Calculated properties

r2SCAN+U gives K4ScPu3O12 (space group I4/m) a K 3p electron count per atom (filled states) of 5.9, a centre of gravity of the occupied K 3p states with respect to the top of the valence band of -12.00 eV, a Sc 3d electron count per atom (filled states) of 1.1, a centre of gravity of the occupied Sc 3d states with respect to the top of the valence band of -2.71 eV, a Pu 6d electron count per atom (filled states) of 1.6 and a centre of gravity of the occupied Pu 6d states with respect to the top of the valence band of -3.41 eV.
r2SCAN predicts that LaRuZn2 (space group P21/m) has a Zn 3d electron count per atom (filled states) of 10 and an EF-referenced center of mass of the occupied Zn 3d partial DOS of -7.11 eV.
r2SCAN gives CaLa3Ag4 (space group P4/mmm) a La 5d electron count per atom (filled states) of 2.4, an EF-referenced center of mass of the occupied La 5d partial DOS of -1.68 eV, a La 4f electron count per atom (filled states) of 0.1, an EF-referenced center of mass of the occupied La 4f partial DOS of -1.58 eV, an Ag 4d electron count per atom (filled states) of 9.8 and an EF-referenced center of mass of the occupied Ag 4d partial DOS of -5.03 eV.
r2SCAN+rVV10 gives BaSr2GeI8 (space group P2/m) a Ba 5p electron count per atom (filled states) of 6.0, a centre of gravity of the occupied Ba 5p states with respect to the top of the valence band of -12.48 eV, a Ge 4s electron count per atom (filled states) of 2.0, a centre of gravity of the occupied Ge 4s states with respect to the top of the valence band of -6.31 eV, a Ge 4p electron count per atom (filled states) of 1.8 and an I 5p electron count per atom (filled states) of 5.6.
r2SCAN gives La2Pd8Sb (space group Amm2) a Sb 5s electron count per atom (filled states) of 1.5, an EF-referenced center of mass of the occupied Sb 5s partial DOS of -10.44 eV, a Sb 5p electron count per atom (filled states) of 3.4 and an EF-referenced center of mass of the occupied Sb 5p partial DOS of -3.91 eV.
r2SCAN gives La6Mg23P (space group Fm-3m) a La 5d electron count per atom (filled states) of 2.8, an EF-referenced center of mass of the occupied La 5d partial DOS of -1.34 eV, a La 4f electron count per atom (filled states) of 0.1, an EF-referenced center of mass of the occupied La 4f partial DOS of -1.12 eV, a P 3p electron count per atom (filled states) of 3.7 and an EF-referenced center of mass of the occupied P 3p partial DOS of -2.63 eV.
r2SCAN gives RbCuMnS3 (space group P21/m) a S 3p electron count per atom (filled states) of 4.8 and an EF-referenced center of mass of the occupied S 3p partial DOS of -3.55 eV.
r2SCAN predicts that KGaO2 (space group Pbca) has an O 2p electron count per atom (filled states) of 5.1 and a centre of gravity of the occupied O 2p states with respect to the top of the valence band of -1.27 eV.
r2SCAN+rVV10 gives C32H36N8O2Tl2 (space group P-1) an O 2p electron count per atom (filled states) of 4.9, a centre of gravity of the occupied O 2p states with respect to the top of the valence band of -2.98 eV, a N 2p electron count per atom (filled states) of 3.3, a centre of gravity of the occupied N 2p states with respect to the top of the valence band of -3.60 eV, a H 1s electron count per atom (filled states) of 0.7 and a centre of gravity of the occupied H 1s states with respect to the top of the valence band of -4.89 eV.
r2SCAN predicts that Y2CoPt4Ge3 (space group P-4m2) has a Ge 4s electron count per atom (filled states) of 1.4, an EF-referenced center of mass of the occupied Ge 4s partial DOS of -9.74 eV, a Ge 4p electron count per atom (filled states) of 3.0 and an EF-referenced center of mass of the occupied Ge 4p partial DOS of -4.17 eV.
r2SCAN+rVV10 gives La8Si3Te4S (space group R-3m) a La 5d electron count per atom (filled states) of 2.0, an EF-referenced center of mass of the occupied La 5d partial DOS of -2.56 eV, a La 4f electron count per atom (filled states) of 0.2, an EF-referenced center of mass of the occupied La 4f partial DOS of -1.91 eV, a Si 3p electron count per atom (filled states) of 3.0 and an EF-referenced center of mass of the occupied Si 3p partial DOS of -1.31 eV.
r2SCAN gives antiperovskite Sc3SnC a C 2p electron count per atom (filled states) of 3.5 and an EF-referenced center of mass of the occupied C 2p partial DOS of -2.98 eV.
r2SCAN predicts that CaSc3Au4 (space group R-3m) has a Sc 3d electron count per atom (filled states) of 1.9, an EF-referenced center of mass of the occupied Sc 3d partial DOS of -2.36 eV, an Au 5d electron count per atom (filled states) of 9.6 and an EF-referenced center of mass of the occupied Au 5d partial DOS of -5.10 eV.
r2SCAN+U predicts that NaCaNpBr6 (space group P-31c) has a Np 6d electron count per atom (filled states) of 1.7, a Np 5f electron count per atom (filled states) of 4.2, a centre of gravity of the occupied Np 5f states with respect to the top of the valence band of -0.33 eV, a Br 4p electron count per atom (filled states) of 5.5 and a centre of gravity of the occupied Br 4p states with respect to the top of the valence band of -2.39 eV.
r2SCAN predicts that CsC10 (space group Im-3) has a Cs 5p electron count per atom (filled states) of 6.0, a centre of gravity of the occupied Cs 5p states with respect to the top of the valence band of -9.92 eV, a C 2p electron count per atom (filled states) of 2.9 and a centre of gravity of the occupied C 2p states with respect to the top of the valence band of -6.81 eV.
r2SCAN+U predicts that Sr3Fe2O4Cl2 (space group I4/mmm) has a Fe 3d electron count per atom (filled states) of 6.1, a centre of gravity of the occupied Fe 3d states with respect to the top of the valence band of -3.75 eV, an O 2p electron count per atom (filled states) of 5.3, a centre of gravity of the occupied O 2p states with respect to the top of the valence band of -2.92 eV, a Cl 3p electron count per atom (filled states) of 5.7 and a centre of gravity of the occupied Cl 3p states with respect to the top of the valence band of -3.82 eV.
r2SCAN+rVV10 predicts that Tl4Ce3YS8 (space group R-3m) has a Tl 6s electron count per atom (filled states) of 1.9, a centre of gravity of the occupied Tl 6s states with respect to the top of the valence band of -5.35 eV, a Tl 6p electron count per atom (filled states) of 0.9, a Ce 5d electron count per atom (filled states) of 1.7, a Ce 4f electron count per atom (filled states) of 1.2 and a centre of gravity of the occupied Ce 4f states with respect to the top of the valence band of -0.32 eV.
r2SCAN predicts that Ca3ScNi8 (space group R3m) has a Sc 3d electron count per atom (filled states) of 1.9, an EF-referenced center of mass of the occupied Sc 3d partial DOS of -2.22 eV, a Ni 3d electron count per atom (filled states) of 9.0 and an EF-referenced center of mass of the occupied Ni 3d partial DOS of -1.79 eV.
r2SCAN predicts that CaIn2F8 (space group C2/m) has an In 5s electron count per atom (filled states) of 0.4, a centre of gravity of the occupied In 5s states with respect to the top of the valence band of -4.34 eV, an In 5p electron count per atom (filled states) of 0.5, a centre of gravity of the occupied In 5p states with respect to the top of the valence band of -2.71 eV, a F 2p electron count per atom (filled states) of 5.7 and a centre of gravity of the occupied F 2p states with respect to the top of the valence band of -1.55 eV.
r2SCAN gives CeCuGeH (space group P-3m1) a Ge 4s electron count per atom (filled states) of 1.4, an EF-referenced center of mass of the occupied Ge 4s partial DOS of -8.34 eV, a Ge 4p electron count per atom (filled states) of 3.1, an EF-referenced center of mass of the occupied Ge 4p partial DOS of -2.07 eV, a H 1s electron count per atom (filled states) of 1.1 and an EF-referenced center of mass of the occupied H 1s partial DOS of -4.86 eV.
r2SCAN predicts that Hg2GeSiP4 (space group I-4) has a Hg 5d electron count per atom (filled states) of 9.9, a centre of gravity of the occupied Hg 5d states with respect to the top of the valence band of -7.18 eV, a Ge 4s electron count per atom (filled states) of 1.3, a centre of gravity of the occupied Ge 4s states with respect to the top of the valence band of -10.12 eV, a Ge 4p electron count per atom (filled states) of 2.4 and a Si 3p electron count per atom (filled states) of 2.4.
r2SCAN gives Bi2In3O8 (space group C2/m) a Bi 6s electron count per atom (filled states) of 1.7, an EF-referenced center of mass of the occupied Bi 6s partial DOS of -8.51 eV, a Bi 6p electron count per atom (filled states) of 1.2, an EF-referenced center of mass of the occupied Bi 6p partial DOS of -3.88 eV, an In 5s electron count per atom (filled states) of 0.5 and an EF-referenced center of mass of the occupied In 5s partial DOS of -5.17 eV.
r2SCAN gives AuAsP2O8 (space group C2/m) a P 3p electron count per atom (filled states) of 1.0, a centre of gravity of the occupied P 3p states with respect to the top of the valence band of -7.04 eV, an O 2p electron count per atom (filled states) of 4.9 and a centre of gravity of the occupied O 2p states with respect to the top of the valence band of -4.69 eV.
r2SCAN+U gives BaTiF5 (space group C2/c) a Ba 5p electron count per atom (filled states) of 5.9, a centre of gravity of the occupied Ba 5p states with respect to the top of the valence band of -12.30 eV, a Ti 3d electron count per atom (filled states) of 1.9, a centre of gravity of the occupied Ti 3d states with respect to the top of the valence band of -3.33 eV, a F 2p electron count per atom (filled states) of 5.6 and a centre of gravity of the occupied F 2p states with respect to the top of the valence band of -5.30 eV.
r2SCAN gives GdY2Rh2PdTl3 (space group Amm2) a Gd 5d electron count per atom (filled states) of 2.0, an EF-referenced center of mass of the occupied Gd 5d partial DOS of -2.40 eV, a Gd 4f electron count per atom (filled states) of 7.1, an EF-referenced center of mass of the occupied Gd 4f partial DOS of -5.28 eV, an Y 4d electron count per atom (filled states) of 1.9 and an EF-referenced center of mass of the occupied Y 4d partial DOS of -2.30 eV.
r2SCAN predicts that MgPt5As (space group P4/mmm) has a Pt 5d electron count per atom (filled states) of 9.0, an EF-referenced center of mass of the occupied Pt 5d partial DOS of -3.17 eV, an As 4s electron count per atom (filled states) of 1.6, an EF-referenced center of mass of the occupied As 4s partial DOS of -12.56 eV, an As 4p electron count per atom (filled states) of 3.5 and an EF-referenced center of mass of the occupied As 4p partial DOS of -5.46 eV.
r2SCAN gives YNbRh2Sb2 (space group Pmn21) a Sb 5s electron count per atom (filled states) of 1.5, a centre of gravity of the occupied Sb 5s states with respect to the top of the valence band of -9.96 eV, a Sb 5p electron count per atom (filled states) of 3.5 and a centre of gravity of the occupied Sb 5p states with respect to the top of the valence band of -3.27 eV.
r2SCAN predicts that M'-LuTaO4 has an O 2p electron count per atom (filled states) of 4.9 and a centre of gravity of the occupied O 2p states with respect to the top of the valence band of -2.23 eV.
r2SCAN+U predicts that CaNiSi4O10 (space group P2) has a Ni 3d electron count per atom (filled states) of 8.1, a centre of gravity of the occupied Ni 3d states with respect to the top of the valence band of -2.89 eV, a Si 3p electron count per atom (filled states) of 0.9, a centre of gravity of the occupied Si 3p states with respect to the top of the valence band of -5.66 eV, an O 2p electron count per atom (filled states) of 5.2 and a centre of gravity of the occupied O 2p states with respect to the top of the valence band of -3.66 eV.
r2SCAN+rVV10 predicts that Ga2SeS (space group P-3m1) has a Ga 4s electron count per atom (filled states) of 1.1, a centre of gravity of the occupied Ga 4s states with respect to the top of the valence band of -6.89 eV, a Ga 4p electron count per atom (filled states) of 1.8, a Se 4p electron count per atom (filled states) of 4.4, a centre of gravity of the occupied Se 4p states with respect to the top of the valence band of -3.12 eV and a S 3p electron count per atom (filled states) of 4.5.
r2SCAN predicts that MnPtCu2 (space group P4/mmm) has a Mn 3d electron count per atom (filled states) of 5.5, an EF-referenced center of mass of the occupied Mn 3d partial DOS of -3.48 eV, a Pt 5d electron count per atom (filled states) of 9.2, an EF-referenced center of mass of the occupied Pt 5d partial DOS of -3.78 eV, a Cu 3d electron count per atom (filled states) of 9.7 and an EF-referenced center of mass of the occupied Cu 3d partial DOS of -3.17 eV.
r2SCAN+U gives FeSnWO6 (space group C2/c) a W 5d electron count per atom (filled states) of 3.0, a centre of gravity of the occupied W 5d states with respect to the top of the valence band of -5.81 eV, an O 2p electron count per atom (filled states) of 5.0 and a centre of gravity of the occupied O 2p states with respect to the top of the valence band of -4.06 eV.